- tetragonal MoSi<sub>2</sub> [I4/mmm, No. 139], suspended (101)-oriented film, 0.59 nm in thickness,, 6 atomic layers thick, terminated on each side by Si 0.99 Å above the next Mo plane before relaxation, current in the [010] direction at 300 K: PBEsol + non-self-consistent spin-orbit coupling on rescaled r2SCAN geometries (remark: not checked against measurements) ballistic conductance per width (Fermi level shifted by -0.2 eV) 5.83 G₀/nm, ballistic conductance per width (Fermi level shifted by -0.1 eV) 5.45 G₀/nm, ballistic conductance per width (Fermi level shifted by +0.1 eV) 4.79 G₀/nm, ballistic conductance per width (Fermi level shifted by +0.2 eV) 4.44 G₀/nm
- pair of neutral V and Ge atoms in vacuum, unrestricted formalism, lowest electronic state obtained: scalar-relativistic r2SCAN (remark: spin-contaminated, so the true ground state's may differ) net number of unpaired spins (1.8 Å apart) 3, net number of unpaired spins (2 Å apart) 3, net number of unpaired spins (2.2 Å apart) 3
- gaseous Zr(CH3)2Cp2, 10 Pa in 100 Pa of N2: unimolecular rate theory on PBE0-D3(BJ) (remark: the same calculation in ωB97M-V missed its lab check on main-group rates; faster routes may be missing) log10 of the total one-step unimolecular decomposition rate in s⁻¹ (100 °C) -9.4, log10 of the total one-step unimolecular decomposition rate in s⁻¹ (200 °C) -4.8, log10 of the total one-step unimolecular decomposition rate in s⁻¹ (300 °C) -1.8, log10 of the total one-step unimolecular decomposition rate in s⁻¹ (400 °C) 0.4, temperature at which the total one-step unimolecular decomposition rate reaches 0.01 s⁻¹ 290 °C
- pristine TiN(100), reaction RuO4 → RuO3* + O* at a full inhibitor layer of ethanethiol (bound by EtSH → C2H5S* + ½ H2; 5.0 per nm²), 1.78 nm² surface unit cell: optB88-vdW//r2SCAN+rVV10 (remark: not checked against measurements; from a constrained structure, not a true saddle; other bonds change too; the inhibitors move aside, over an unknown barrier) transition-state energy (relative to the separated reactants) -4.42 eV, shift of the transition-state energy by the inhibitor (inhibited less uninhibited surface, each at its best site) 1.64 eV
- (111) face of silicon with one hydrogen atom chemisorbed on every outermost atom, reaction Si-H* + GaMe3 → Si-GaMe2* + CH4 (ligand exchange on a hydrogen-ended surface), 1.15 nm² surface cell: HSE06-D3(BJ)//r2SCAN+rVV10 with a CCSD(T) cluster correction (remark: not checked against measurements) activation barrier (from the adsorbed state) 1.40 eV, transition-state energy (relative to the separated reactants) 0.93 eV, reverse barrier (from the adsorbed products) 2.03 eV, overall barrier (largest rise from any state to a later one, desorption included) 1.40 eV
- gas-phase reaction Sc(OEt)3 → ScH(OEt)2 + MeCHO: transition-state theory on CCSD(T)//PBE0-D3(BJ) (remark: not checked against measurements; the saddle lies below the separated products) log10 of the high-pressure rate constant in s⁻¹ (200 °C) -9.5, log10 of the high-pressure rate constant in s⁻¹ (300 °C) -4.6, log10 of the high-pressure rate constant in s⁻¹ (400 °C) -1.2
- the reaction Rh(cod)(Cp)* → Rh(cyclo[CH2CH2CHCHCH2CHCHCH])(Cp)* + H* on Rh(111) precovered with 10.2 H per nm², 1.57 nm² cell, cod: 1,5-cyclooctadiene: harmonic transition-state theory on optB88-vdW//rev-vdW-DF2 (remark: the same calculation in rev-vdW-DF2 missed its lab check on clean surfaces' barriers; may be too fast, as any rise to the separated fragments isn't counted) log10 of the forward rate constant in s⁻¹ (200 °C) 7.3, log10 of the forward rate constant in s⁻¹ (300 °C) 8.4, log10 of the forward rate constant in s⁻¹ (400 °C) 9.2
- *CCHCO → *CCHC + *O over Ir(211): harmonic transition-state theory on optB88-vdW//rev-vdW-DF2 (remark: the same calculation in rev-vdW-DF2 missed its lab check on barriers) log10 of the forward rate constant in s⁻¹ (200 °C) -5.5, log10 of the forward rate constant in s⁻¹ (300 °C) -2.4, log10 of the forward rate constant in s⁻¹ (400 °C) -0.2, log10 of the backward rate constant in s⁻¹ (300 °C, per site at unit coverages) -2.7